Simulation summary

- LaCd2SbO6 in R3: DFT (r2SCAN) CBM effective mass 0.34 m₀
- TlCaI3 in Cmcm: optB86b-vdW net magnetic moment μ 0.00 μB per atom
- ZrBeSi in P63/mmc: linear response in PBEsol electron-phonon coupling constant λ 0.11
- NaAu3Te2 in R-3m: DFT (r2SCAN) computed band gap 1.92 eV
- Nb2BSb in P6_3/mmc: DFT (r2SCAN) ΔEf -0.53 eV per atom
- Zr3AsSe3 in Cm: DFT (r2SCAN) ΔEf -1.45 eV per atom
- PaSbO4 in I41/amd: DFT (r2SCAN) (remark: without LO-TO splitting) highest phonon wavenumber at q = 0 (without LO–TO splitting) 642 1/cm
- KTaSeF4 in Cmc2_1: hybrid DFT (HSE06) computed smallest direct band-gap energy Eg,dir 4.33 eV
- rock salt lead selenide: r2SCAN, of the electrons alone, at long wavelengths birefringence magnitude 0.000, refraction index 4.194; vs experimental value: refractive index = 4.59 (at 3000 nm, 298 K, reflection coefficient)
- LiRhSeS in P-3m1, temperature: 300, bands: hse06, carriers: holes, doping: 19: strained cells' stresses (r2SCAN) longitudinal elastic stiffness given to AMSET 119 GPa
- Li3FeMoO5 in P-1: r2SCAN, harmonic lowest Γ-point optical phonon frequency (r2SCAN, negative if imaginary) 134 1/cm, r2SCAN maximum zone-center phonon frequency without the nonanalytic correction 704 1/cm, lowest cell-doubling phonon frequency (r2SCAN, negative if imaginary) 74 1/cm, largest imaginary phonon frequency (r2SCAN, given as negative, 0 if none) 0 1/cm, r²SCAN maximum phonon frequency ω_max 734 1/cm, r²SCAN mean phonon frequency 357 1/cm
- GdRh3B2 in P6/mmm: DFT (r2SCAN) D_calc 10.26 g/cm^3, formation energy ΔEcp relative to the most competing phases 2 meV/atom, atomisation energy per atom 6.20 eV per atom, density of states at the Fermi energy 0.50 per eV per atom